The complex formed by a Ga-on-As antisite defect and an interstitial H atom in zinc-blende AsGa [F$\bar{4}$3m, cubic] (net spin moment: 1 μB for charge 0, 0 μB for charge -1) was studied in r2SCAN meta-GGA (remark: such values missed their lab check), where its 1D effective phonon energy ħΩ, charge 0, 0/-1 CCD equals 15 meV, its energy released on relaxing charge state -1 from the equilibrium geometry of charge state 0 to its own equals 0.18 eV, its Huang–Rhys factor in charge state -1, starting from the geometry of charge state 0 equals 9.4, its 1D effective phonon energy ħΩ, charge -1, 0/-1 CCD equals 19 meV and its spectral width of the emission at T = 0 K (e⁻ capture, initial q = 0) equals 0.15 eV.
Within HSE06 hybrid DFT, substitutional Zn on the Ti site in rutile (O$_{2}$Ti) (net spin moment: 1 μB for charge -1, 0 μB for charge -2) (remark: one charge is never the lowest (negative U); depends on the cell's size; such values missed their lab check) is found to have a 1D effective phonon energy ħΩ, charge -1, -1/-2 CCD of 29 meV, an energy released on relaxing charge state -2 from the equilibrium geometry of charge state -1 to its own of 1.49 eV, a Huang–Rhys factor in charge state -2, starting from the geometry of charge state -1 of 40, a 1D effective phonon energy ħΩ, charge -2, -1/-2 CCD of 33 meV and a spectral width of the emission at T = 0 K (e⁻ capture, initial q = -1) of 0.55 eV.
The Ti vacancy in tetragonal O$_{3}$SrTi (spin-polarized, total moment 0 μB at charge state -2 and 1 μB at charge state -3, not the lowest-energy structure but a metastable one at charge state -2) was studied in HISS (remark: one charge is never the lowest (negative U); one vibration describes it poorly; depends on the cell's size; may include a distortion of the host itself; such values missed their lab check), where its 1D effective phonon energy ħΩ, charge -2, -2/-3 CCD equals 66 meV and its 1D effective phonon energy ħΩ, charge -3, -2/-3 CCD equals 27 meV.
Within HISS, substitutional Al on the Sc site in bixbyite O$_{3}$Sc$_{2}$ (6-fold O-coordinated Sc site, mean distance 2.12 Å, total magnetic moment 1 μB for q = +1 and 0 μB for q = 0, metastable configuration for q = +1) (remark: such values missed their lab check) is found to have a 1D effective phonon energy ħΩ, charge +1, +1/0 CCD of 45 meV, an energy released on relaxing charge state 0 from the equilibrium geometry of charge state +1 to its own of 1.64 eV, a Huang–Rhys factor in charge state 0, starting from the geometry of charge state +1 of 30, a 1D effective phonon energy ħΩ, charge 0, +1/0 CCD of 52 meV and a spectral width of the emission at T = 0 K (e⁻ capture, initial q = +1) of 0.69 eV.
Substitutional Sr on the Ga site in monoclinic Ga$_{2}$O$_{3}$ (Ga sublattice position coordinated by 6 O atoms, mean separation 2.00 Å, total spin magnetization 1 μB (charge state +2), 2 μB (charge state +1)) was studied in r2SCAN meta-GGA (remark: the same atoms are lower as another defect; the spin is unsure; may be a broken-symmetry spin state; one charge would lose its carrier to a band; such values missed their lab check), where its 1D effective phonon energy ħΩ, charge +2, +2/+1 CCD equals 28 meV, its energy released on relaxing charge state +1 from the equilibrium geometry of charge state +2 to its own equals 0.72 eV, its Huang–Rhys factor in charge state +1, starting from the geometry of charge state +2 equals 15, its 1D effective phonon energy ħΩ, charge +1, +2/+1 CCD equals 38 meV and its spectral width of the emission at T = 0 K (e⁻ capture, initial q = +2) equals 0.41 eV.
Within r2SCAN meta-GGA, the complex formed by an interstitial H atom and the O self-interstitial in bixbyite In$_{2}$O$_{3}$ [Ia$\bar{3}$, cubic] (spin-polarized, total moment 1 μB at charge state +2 and 0 μB at charge state +1, not the lowest-energy structure but a metastable one at charge state +1) (remark: the pair isn't bound at some charges; such values missed their lab check) is found to have a 1D effective phonon energy ħΩ, charge +2, +2/+1 CCD of 30 meV, an energy released on relaxing charge state +1 from the equilibrium geometry of charge state +2 to its own of 1.08 eV, a Huang–Rhys factor in charge state +1, starting from the geometry of charge state +2 of 27 and a 1D effective phonon energy ħΩ, charge +1, +2/+1 CCD of 36 meV.
W on Hf's site next to a vacancy of Hf in monoclinic HfO2 [P21/c] (net spin 0 μB at charge 0 and 1 μB at charge -1) was studied in HSE06 hybrid DFT (remark: one charge is never the lowest (negative U); one vibration describes it poorly; such values missed their lab check), where its 1D effective phonon energy ħΩ, charge 0, 0/-1 CCD equals 60 meV, its Huang–Rhys factor in charge state -1, starting from the geometry of charge state 0 equals 92 and its 1D effective phonon energy ħΩ, charge -1, 0/-1 CCD equals 32 meV.
The complex formed by substitutional B on the Si site and substitutional Mg on the Si site in 4H-CSi (Si(k) and Si(k) sites, total magnetization 2 μ_B (q = +1) and 3 μ_B (q = 0)) was studied in r2SCAN meta-GGA (remark: the spin is unsure; a lower electronic state was found; one charge would lose its carrier to a band; such values missed their lab check), where its 1D effective phonon energy ħΩ, charge +1, +1/0 CCD equals 37 meV, its energy released on relaxing charge state 0 from the equilibrium geometry of charge state +1 to its own equals 0.44 eV, its Huang–Rhys factor in charge state 0, starting from the geometry of charge state +1 equals 6.9, its 1D effective phonon energy ħΩ, charge 0, +1/0 CCD equals 58 meV and its spectral width of the emission at T = 0 K (e⁻ capture, initial q = +1) equals 0.39 eV.
Within DD-r2SCAN, the complex formed by substitutional Al on the Si site and the N vacancy in beta-N$_{4}$Si$_{3}$ (N sublattice position coordinated by 3 Si atoms, mean separation 1.73 Å, total spin magnetization 1 μB (charge state +1), 0 μB (charge state 0)) (remark: one charge is never the lowest (negative U); such values missed their lab check) is found to have a 1D effective phonon energy ħΩ, charge +1, +1/0 CCD of 33 meV, an energy released on relaxing charge state 0 from the equilibrium geometry of charge state +1 to its own of 1.74 eV, a Huang–Rhys factor in charge state 0, starting from the geometry of charge state +1 of 38, a 1D effective phonon energy ħΩ, charge 0, +1/0 CCD of 42 meV and a spectral width of the emission at T = 0 K (e⁻ capture, initial q = +1) of 0.67 eV.
Substitutional Co on the Hf site in hafnon (HfO$_{4}$Si) (net spin moment: 6 μB for charge +1, 5 μB for charge 0) was studied in DD-r2SCAN (remark: the same atoms are lower as another defect; the spin is unsure; such values missed their lab check), where its 1D effective phonon energy ħΩ, charge +1, +1/0 CCD equals 30 meV, its energy released on relaxing charge state 0 from the equilibrium geometry of charge state +1 to its own equals 1.48 eV, its Huang–Rhys factor in charge state 0, starting from the geometry of charge state +1 equals 37, its 1D effective phonon energy ħΩ, charge 0, +1/0 CCD equals 34 meV and its spectral width of the emission at T = 0 K (e⁻ capture, initial q = +1) equals 0.58 eV.
Substitutional N on the O site in tetragonal O$_{4}$SiZr [I4$_{1}$/amd, tetragonal] (net spin moment: 1 μB for charge +4, 2 μB for charge +3) was studied in DD-r2SCAN (remark: it has rearranged away from the named sites; the same atoms are lower as another defect; one charge is never the lowest (negative U); one vibration describes it poorly; such values missed their lab check), where its 1D effective phonon energy ħΩ, charge +4, +4/+3 CCD equals 67 meV, its Huang–Rhys factor in charge state +3, starting from the geometry of charge state +4 equals 6.2, its 1D effective phonon energy ħΩ, charge +3, +4/+3 CCD equals 59 meV and its spectral width of the emission at T = 0 K (e⁻ capture, initial q = +4) equals 0.42 eV.
Within HSE06 hybrid DFT, substitutional Na on the Mg site in periclase (MgO) (net spin moment: 1 μB for charge 0, 0 μB for charge -1) (remark: such values missed their lab check) is found to have a 1D effective phonon energy ħΩ, charge 0, 0/-1 CCD of 44 meV, an energy released on relaxing charge state -1 from the equilibrium geometry of charge state 0 to its own of 1.06 eV, a Huang–Rhys factor in charge state -1, starting from the geometry of charge state 0 of 15, a 1D effective phonon energy ħΩ, charge -1, 0/-1 CCD of 64 meV and a spectral width of the emission at T = 0 K (e⁻ capture, initial q = 0) of 0.71 eV.
Within r2SCAN meta-GGA, substitutional Ag on the Si site in alpha-quartz O$_{2}$Si (net spin moment: 2 μB for charge +1, 1 μB for charge 0) (remark: the same atoms are lower as another defect; one charge would lose its carrier to a band; such values missed their lab check) is found to have a 1D effective phonon energy ħΩ, charge +1, +1/0 CCD of 12 meV, an energy released on relaxing charge state 0 from the equilibrium geometry of charge state +1 to its own of 0.64 eV, a Huang–Rhys factor in charge state 0, starting from the geometry of charge state +1 of 23, a 1D effective phonon energy ħΩ, charge 0, +1/0 CCD of 15 meV and a spectral width of the emission at T = 0 K (e⁻ capture, initial q = +1) of 0.50 eV.
Ca on Sn's site in rutile SnO2 [P42/mnm] (net spin 3 μB at charge +1 and 2 μB at charge 0) was studied in HSE06 hybrid DFT (remark: the spin is unsure; such values missed their lab check), where its 1D effective phonon energy ħΩ, charge +1, +1/0 CCD equals 26 meV, its energy released on relaxing charge state 0 from the equilibrium geometry of charge state +1 to its own equals 1.17 eV, its Huang–Rhys factor in charge state 0, starting from the geometry of charge state +1 equals 32 and its 1D effective phonon energy ħΩ, charge 0, +1/0 CCD equals 31 meV.
Substitutional Mg on the Zr site in monoclinic O$_{2}$Zr [P2$_{1}$/c, monoclinic] (net spin moment: 1 μB for charge -1, 0 μB for charge -2) was studied in HSE06 hybrid DFT (remark: one charge is never the lowest (negative U); such values missed their lab check), where its 1D effective phonon energy ħΩ, charge -1, -1/-2 CCD equals 37 meV, its energy released on relaxing charge state -2 from the equilibrium geometry of charge state -1 to its own equals 1.42 eV, its Huang–Rhys factor in charge state -2, starting from the geometry of charge state -1 equals 31, its 1D effective phonon energy ħΩ, charge -2, -1/-2 CCD equals 42 meV and its spectral width of the emission at T = 0 K (e⁻ capture, initial q = -1) equals 0.61 eV.
Within DD-r2SCAN, P on Ge's site next to a vacancy of Ge in zinc-blende SiGe [F-43m] (an ordered alloy, net spin 1 μB at charge 0 and 0 μB at charge -1) (remark: the same atoms are lower as another defect; it has rearranged away from the named sites; a lower electronic state was found; one vibration describes it poorly; such values missed their lab check) is found to have a 1D effective phonon energy ħΩ, charge 0, 0/-1 CCD of 12 meV, a Huang–Rhys factor in charge state -1, starting from the geometry of charge state 0 of 18, a 1D effective phonon energy ħΩ, charge -1, 0/-1 CCD of 12 meV and a spectral width of the emission at T = 0 K (e⁻ capture, initial q = 0) of 0.04 eV.
Zn on Si's site next to interstitial F in diamond cubic Si [Fd-3m] (net spin 2 μB at charge +1 and 1 μB at charge 0) was studied in HSE06 hybrid DFT (remark: the spin is unsure; such values missed their lab check), where its 1D effective phonon energy ħΩ, charge +1, +1/0 CCD equals 13 meV, its energy released on relaxing charge state 0 from the equilibrium geometry of charge state +1 to its own equals 0.19 eV, its Huang–Rhys factor in charge state 0, starting from the geometry of charge state +1 equals 12, its 1D effective phonon energy ħΩ, charge 0, +1/0 CCD equals 15 meV and its spectral width of the emission at T = 0 K (e⁻ capture, initial q = +1) equals 0.11 eV.